First-principles data

AlGa$_{5}$N$_{3}$As$_{3}$ in P3m1 by HSE => density of states within about 0.4 eV of the Fermi level 0.051 states/eV per atom
Mo$_{5}$Nb$_{3}$ in Im$\bar{3}$m, neutral Nb vacancy, simulation box of 32 atoms by r²SCAN => mean outward shift of the defect site's first shell of neighbours -0.038 Å, largest shift of a host atom 0.039 Å
Cs2CaCl2I2 in I4/mmm, (100) surface, 8.1 Å film by HSE03 => ionization energy 5.69 eV
Pd3Se8 in R-3 by r2SCAN+rVV10 => density of states within about 0.4 eV of the Fermi level 0.547 states/eV per atom
Y$_{3}$SbO$_{7}$ in Cmcm, substitutional Sc on the Y site (8-fold site), 1-in-12 replacement by r2SCAN0 => calculated widest gap near the Fermi level 6.122 eV, calculated gap between filled and empty levels 6.122 eV
Zr$_{4}$Hf$_{3}$N$_{7}$ in R3 by GGA-PBEsol => density of states within about 0.4 eV of the Fermi level 0.328 states/eV per atom
ordered HfZr$_{0.25}$Ti$_{0.75}$O in Cm by PBEsol+DMFT => largest lasting moment of a d shell in the paramagnet 0.098 μB, largest instantaneous moment of a d shell 1.547 μB, mass enhancement of the quasiparticles 1.116
ordered AuIn$_{0.5}$Al$_{0.5}$Te$_{2}$ in I$\bar{4}$2m by r²SCAN => shear modulus (Hill average) 16.83 GPa, Young's modulus (Hill average) 45.56 GPa, elastic constant C11 65.71 GPa, elastic constant C12 45.28 GPa, elastic constant C13 44.77 GPa, elastic constant C33 65.88 GPa
copper(III) fluoride in C2/m by r2SCAN-L => largest spin moment on one atom 1.082 μB
ZnHg$_{2}$Te$_{3}$ in I$\bar{4}$m2, (100) facet, 6.7 Å slab by r2SCAN+D3(BJ) => surface energy 0.33 J/m²
barium zincate in Pna2$_{1}$, (110) facet, 9.6 Å slab by GGA-PBEsol => surface energy 0.66 J/m²
CuNi$_{4}$Co in P4/mmm, (101) facet, 7.2 Å slab by r²SCAN => work function 4.40 eV
Mg2Rh2Si in P4/mbm by LDA => density of states within about 0.2 eV of the Fermi level 0.464 states/eV per atom
calcium hexafluorozirconate in Cmme, neutral Ca-on-Zr antisite, simulation box of 32 atoms by WC (remark: doubtful: the cell's symmetry or starting geometry may have kept it from a lower structure) => largest spin moment on one atom 0.257 μB
ordered Hg$_{0.25}$Zn$_{0.75}$Se in P3m1 by r²SCAN => electron effective mass 0.09 electron masses
AlFeMnMo in F$\bar{4}$3m, substitutional Cu on the Mn site, 1-in-8 replacement by r²SCAN => density of states within about 0.4 eV of the Fermi level 0.394 states/eV per atom
aluminum tetraoxycarbide in Cmc2$_{1}$, substitutional Pb on the Al site (site 3 of 3), x_Pb = 12.5% by HSE => calculated widest gap near the Fermi level 1.567 eV, calculated gap between filled and empty levels 1.567 eV, net spin moment of the cell 1 μB, largest spin moment on one atom 0.368 μB
PtIr$_{2}$ in P$\bar{3}$m1, (0001) facet, 6.7 Å slab by HISS => density of states within about 0.2 eV of the Fermi level 0.949 states/eV per atom
In$_{2}$Al$_{4}$N$_{5}$As in P1 by WC (remark: doubtful: it includes the strain energy of another functional's geometry) => formation energy -0.87 eV per atom
AlNi$_{2}$Mg in Fm$\bar{3}$m, neutral interstitial C, 32-atom host supercell, chemical potentials taken from the elemental phases by GGA-PBEsol => formation energy 2.20 eV
Ir$_{2}$Lu$_{5}$ in C2/c by PET-MAD-S 1.6 (machine-learned potential) => formation energy -0.76 eV per atom
Li5CrCl8 in Cmmm, neutral Cl vacancy (next to 5 Li), 28-atom cell, from the pure elements by HSE (remark: doubtful: it includes the strain energy of another functional's geometry) => formation energy 2.76 eV
ordered SrPtSi$_{0.5}$Ge$_{2.5}$ in Amm2 by LAK (remark: doubtful: it includes the strain energy of another functional's geometry) => formation energy -0.56 eV per atom
Mg$_{3}$Se$_{2}$S in Pm by GGA-PBEsol => calculated band gap 2.67 eV